Calculated properties

Within HSE06 on r²SCAN geometries, a Zn atom (bonded to 4 O at 1.91 to 2.01 Å) in amorphous InGaZnO_x (In/Ga/Zn molar ratio 1/1/4) (pristine, quenched model 2) (remark: such values missed their lab check; a learned potential made the glass) is found to have a nuclear quadrupole coupling constant C_Q of ⁶⁷Zn of 16.7 MHz.
the ligand-loss step Al(N(CH3)2)I_ads → AlI_ads + N(CH3)2_ads on the Al/Sc-terminated Al3Sc(111) slab was studied in harmonic transition-state theory on RPBE//rev-vdW-DF2, where its log₁₀ of the forward rate constant kf (s⁻¹) at 200 °C equals 7.8, its log₁₀ of the forward rate constant kf (s⁻¹) at 300 °C equals 8.8, its log₁₀ of the forward rate constant kf (s⁻¹) at 400 °C equals 9.5 and its 300 °C reverse rate constant per site at unit coverages, log10(k/s⁻¹) equals 10.8.
the aqueous cleavage of the Si-N bond of Si(OH)3-N(SiH3)2 (a cluster model of silicon nitride) by HF2⁻ (3 further explicit waters, etchant at 1 mol/L, associative path) was studied in ωB97M-V/SMD//B3LYP-D4 (remark: this method missed its lab check), where its ΔGRC relative to isolated reactants (T = 25 °C) equals 9.3 kJ/mol, its first transition-state free energy referenced to the reactants at infinite separation (silicon–fluorine bond formation, 25 °C) equals 49.0 kJ/mol, its G_rel of the 1st intermediate (adduct, T = 25 °C, referenced to separated reactants) equals 26.2 kJ/mol, its Gibbs free energy of the second transition state (H transfer) relative to the separated reactants at 25 °C equals 66.1 kJ/mol, its second-intermediate free energy referenced to the free reactants (adduct, 25 °C) equals 18.4 kJ/mol and its G(TS3, Si-N breaking) − ΣG(isolated reactants) at 25 °C equals 20.0 kJ/mol.
the bond scission of adsorbed SiN(CH3)2 that gives N(CH3)2* and Si* on tungsten (110) was studied in harmonic transition-state theory on rev-vdW-DF2 (remark: this method missed its lab check on barriers), where its log₁₀ of the forward rate constant kf (s⁻¹) at 200 °C equals 7.6, its log₁₀ of the forward rate constant kf (s⁻¹) at 300 °C equals 8.3, its log₁₀ of the forward rate constant kf (s⁻¹) at 400 °C equals 8.9 and its 300 °C reverse rate constant per site at unit coverages, log10(k/s⁻¹) equals 6.2.
Ag substituting for In in zinc-blende InP was studied in r²SCAN+rVV10 with HSE06 band edges (remark: a further charge may be stable), where its highest stable charge q equals 0.00 e and its lowest stable charge state equals -2 e.
Within ωB97X-D3(BJ), gaseous HfCp2Br2⁻ (doublet, anion of: dibromobis(cyclopentadienyl)hafnium) is found to have an energy of zero-point vibrations of 4.638 eV.
Within r²SCAN+rVV10 + transition-state theory with a kT/h prefactor, the Si dangling bond with one back bond each to Ge, O and Si near the SiO2/Si0.5Ge0.5(001) interface (Si0.5Ge0.5 strained to Si) (0.7 Å into the Si0.5Ge0.5 from interface 2, total charge 0, reaction: Si• + H2 → Si-H + H) (remark: one path at one site in one model; the released atom ends up bonded, not free; the same calculation in HSE06 missed its lab check) is found to have a log10 of the zero-point-energy-corrected forward reaction frequency in Hz (s⁻¹) at 125 °C of 9.4 and a log10 of the zero-point-energy-corrected forward reaction frequency in Hz (s⁻¹) at 400 °C of 11.1.
the elementary step CHC(CH)O* + * → CHCO* + CH* on Ru(10-15) was studied in rev-vdW-DF2, where its dTS(C–C) of the breaking bond equals 1.95 Å, its imaginary frequency of the transition state (magnitude, rigid slab) equals 424 1/cm, its net adsorbate charge at the transition state from Bader analysis equals -1.18 e and its ZPE correction to Ea,fwd equals -0.09 eV.